Within DD-r2SCAN, a complex of an interstitial fluorine atom and a fluorine-on-oxygen substitution in baddeleyite (ZrO2) (energetically preferred configuration in each charge state) (remark: not checked against measurements) is found to have a relaxation volume (charge +1, Fermi level at the valence band top) of 3.3 Å³ and a relaxation volume (charge +1, Fermi level at the conduction band bottom) of 3.6 Å³. Within HSE, the NV center in cubic diamond (C) (ground-state configuration along the migration path) (remark: the same calculation in r2SCAN missed its lab check) is found to have a relaxation volume (charge 0) of 0.1 Å³. Within DD-r2SCAN, a complex of an interstitial hydrogen atom and an oxygen-on-carbon substitution in beta-SiC (energetically preferred configuration in each charge state) (remark: the pair may not be bound; not checked against measurements) is found to have a relaxation volume (charge +3, Fermi level at the valence band top) of 1.0 Å³, a relaxation volume (charge +3, Fermi level at the conduction band bottom) of 0.1 Å³, a slope of the formation energy with tensile biaxial strain in the (001) plane (charge +3, Fermi level at the valence band top, minimum over orientations) of -44 meV/%, a slope of the formation energy with tensile biaxial strain in the (001) plane (charge +3, Fermi level at the valence band top, maximum over orientations) of -9 meV/%, a slope of the formation energy with tensile strain under uniaxial stress along [110] (charge +3, Fermi level at the valence band top, minimum over orientations) of -47 meV/% and a slope of the formation energy with tensile strain under uniaxial stress along [110] (charge +3, Fermi level at the valence band top, maximum over orientations) of 16 meV/%. Within GGA-PBEsol, a tin-on-molybdenum substitution in α-MoSi2 (remark: not checked against measurements) is found to have a relaxation volume of 12.4 Å³, a slope of the formation energy with tensile biaxial strain in the (001) plane of -364 meV/% and a slope of the formation energy with tensile strain under uniaxial stress along [100] of -135 meV/%. An interstitial gold atom in α-quartz SiO2 (space group P3_221, #154) (ground-state configuration along the migration path) was studied in GGA-PBEsol (remark: a rival form or path lies close; not checked against measurements), where its relaxation volume (charge -1, Fermi level at the valence band top) equals 44.1 Å³ and its relaxation volume (charge -1, Fermi level at the conduction band bottom) equals 31.6 Å³. Within RPBE, a gallium-vacancy complex in Ru (ground-state configuration along the migration path) (remark: a rival form or path lies close; the same calculation in PBEsol missed its lab check) is found to have a relaxation volume of -2.8 Å³. Within r²SCAN, a complex of a fluorine-on-oxygen substitution and a boron-on-magnesium substitution in MgO (energetically preferred configuration in each charge state) (remark: not checked against measurements) is found to have a relaxation volume (charge 0) of 9.9 Å³, a slope of the formation energy with tensile biaxial strain in the (001) plane (charge 0, minimum over orientations) of -195 meV/%, a slope of the formation energy with tensile biaxial strain in the (001) plane (charge 0, maximum over orientations) of -40 meV/%, a slope of the formation energy with tensile strain under uniaxial stress along [110] (charge 0, minimum over orientations) of -130 meV/% and a slope of the formation energy with tensile strain under uniaxial stress along [110] (charge 0, maximum over orientations) of 72 meV/%. A monovacancy in Cu was studied in RPBE (remark: the same calculation in PBEsol missed its lab check), where its relaxation volume equals -3.9 Å³, its slope of the formation energy with tensile biaxial strain in the (111) plane equals 40 meV/% and its slope of the formation energy with tensile strain under uniaxial stress along [100] equals 6 meV/%.